Compound, Symmetry, System, Method, Remark, Result
diamond cubic Si, Fd-3m, "interstitial O next to interstitial O, charge 0, Cs symmetry, local vibrational mode: the 3rd highest of 4", HSE06 at r2SCAN's lattice, -, harmonic frequency calculated in the 64-atom host supercell with one k-point 718 cm^-1
amorphous phase of Ta2O5, -, "reaction Ta-O + H2 → Ta-H + H-O of one molecule with one Ta-O bond, one representative site, d(Ta–O) = 1.95 Å, ∠Ta–O–Ta = 145°, attacked Ta bound to 6 O, leaving O to 2 Ta", r2SCAN on r2SCAN+rVV10 geometries, not checked against measurements; a learned potential made the glass; the search is unsure in glasses with a metal, E(pre-reaction complex) − E(empty glass) − E(free molecule) 0.91 eV
gaseous SiMe, -, name: methylsilicon, ωB97M-V without VV10//ωB97X-D3(BJ), -, net dipole moment 1.07 D
wurtzite AlN co-doped with Ca (16.7% of cation sites) and Ti (16.7% of cation sites), -, "(0001) thin film under +3% biaxial strain, one quasirandom Al32Ca8Ti8N48 supercell", r2SCAN+rVV10, this method missed its lab check, k_t^2 18.2 %
SiH3* dissociation to SiH2* + H* over the Ru/Si-terminated CsCl-type RuSi(110) slab, -, -, rev-vdW-DF2, not checked against measurements, ΔE_r (each adsorbed species calculated separately) 0.30 eV
wurtzite beryllium monoxide, -, "substitutional antimony on the beryllium site, q = +1, defect density 1×10²⁰ cm⁻³, RTA at 300 K, without phonon-carrier scattering", r2SCAN + T-matrix and Boltzmann transport, this method missed its lab check on dopants that give free carriers; the defect's scattering is probably a little low, cut-off frequency below which phonon modes account for 50% of the lattice heat conduction 11 THz; phonon mean free path (MFP) at which cumulative κ reaches 50% of the total 28 nm
gas-phase ion-pair dissociation e⁻ + IrOI → IrO⁺ + I⁻ + e⁻, -, -, r2SCAN-D4//ωB97X-D3(BJ), not checked against measurements; a ground state's spin is unsure, thermodynamic threshold energy at 0 K 9.24 eV
monoclinic hafnium dioxide, -, "substitutional nitrogen on the oxygen site, charge +2, spin 1/2, on the O site with 3 Hf at a mean 2.08 Å, about C1 symmetry, nucleus: O with 1 N at 1.39 Å and 3 Hf at 2.26 to 2.28 Å, 1.39 Å from the atom with the most spin", r2SCAN on HSE06 geometries, in a test radical the isotropic part was over 25% off the all-electron value, "isotropic hyperfine parameter a for ¹⁷O -23.5 MHz; axial component of the ¹⁷O hyperfine tensor, (A∥ − A_iso)/2 -20.8 MHz"
bare Ru(0001), -, "MoO2Cl2 adsorbed on a full inhibitor layer of trimethoxy(propyl)silane (bound by Si(nPr)(OMe)3 → SiC6H15O3* + ½ H2; 1.9 per nm²), less one molecule per cell,, 1.57 nm² cell, gas at 10 Pa", transition-state theory on r2SCAN+rVV10, not checked against measurements; with estimated vibrations, "log10 of the fractional coverage of physisorbed or chemisorbed intact molecules in equilibrium with the gas at 400 °C, not counting reactions 0.0"
one In atom on freestanding single-layer h-BN with an isolated B monovacancy, -, -, r2SCAN+rVV10, not checked against measurements; leaving the opening costs more, "permeation barrier across the sheet, referenced to the landing site 1.19 eV"
hydroxylated β-Ga2O3(010) with a terminal-OH coverage of 5.8 per nm² and a bridging-OH coverage of 5.8 per nm², -, "reaction O-H* + O-GaMe2* → (O)2GaMe* + CH4 (later ligand exchange; following O-H* + GaMe3 → O-GaMe2* + CH4; the grafted Ga is bonded to one O and one OH of the surface), 1.37 nm² simulation cell", r2SCAN+rVV10, -, "zero-point vibrational energy correction to the barrier height -0.14 eV; zero-point correction to ΔE_rxn, to the separated products -0.09 eV"
O interstitial in amorphous In2O3, -, "peroxo species when q = 0, r(O–In) = 2.23, 2.31, 2.49 Å and, for the partner atom, r(O′–In) = 2.16, 2.43 Å", r²SCAN, "a learned potential made the glass; not checked against measurements, and a related check on crystals missed; one site in one model", (2-/0) CTL above the VBM 0.74 eV
pair of neutral Ca and Mn atoms in vacuum, -, lowest-energy electronic state found, scalar-relativistic r2SCAN, -, E(next) − E(lowest) for the electron configurations found at R = 0.3 Å 0.81 eV; E(next) − E(lowest) for the electron configurations found at R = 0.35 Å 0.97 eV; E(next) − E(lowest) for the electron configurations found at R = 0.4 Å 0.70 eV; E(next) − E(lowest) for the electron configurations found at R = 0.45 Å 0.40 eV; E(next) − E(lowest) for the electron configurations found at R = 0.5 Å 0.15 eV; E(next) − E(lowest) for the electron configurations found at R = 0.9 Å 0.89 eV
gas-phase reaction IrCp(CO)(SMe2) → IrCp(SMe2) + CO, -, -, CCSD(T)//PBE0-D3(BJ), not checked against measurements; a ground state's spin is unsure, bond dissociation enthalpy at 298 K 275.9 kJ/mol
MgIn, P4/mmm, "(101) top surface, current along [010], single crystal with fully diffuse surfaces", r2SCAN + a Boltzmann size-effect model, not checked against measurements; its bulk resistivity comes from a calculation that missed its lab check, electrical resistivity as a 5 nm thin film at 295 K 9.07 μΩ cm; electrical resistivity as a 10 nm thin film at 295 K 7.14 μΩ cm; electrical resistivity as a 20 nm thin film at 295 K 6.09 μΩ cm
clean W(110), -, "reaction Ru(tmm)(CO)3 → Ru(tmm)(CO)2* + CO* (Ru(tmm)(CO)3 = tricarbonyl(trimethylenemethane)ruthenium) at a full inhibitor layer of acetic acid (bound by AcOH → C2H3O2* + ½ H2; 7.4 per nm²), less one molecule per cell,, 1.48 nm² periodic slab model", r2SCAN+rVV10, "an unconfirmed saddle; the inhibitors move aside, over an unknown barrier", d(Ru–C) of the reacting pair at the TS 4.14 Å; d(C–W) of the reacting pair at the TS 2.75 Å